## C12H14N4O6Zn (space group P-1, no. 2)
SG4 results
remark: doubtful
directional harmonic mean hole mass ⟨1/m_h*⟩⁻¹: 2.959 m0

## GaBiV2O8 (space group P-1)
DFT (PBEsol) results
directional harmonic mean hole mass ⟨1/m_h*⟩⁻¹: 1.567 m0

## C6H6Al2F2O4 (space group P-1, no. 2)
HSE06+D3 results
remark: doubtful
directional harmonic mean hole mass ⟨1/m_h*⟩⁻¹: 1.743 m0

## C6H7FO3 (space group P1, no. 1), at 1 GPa
mBEEF results
remark: doubtful
directional harmonic mean hole mass ⟨1/m_h*⟩⁻¹: 6.869 m0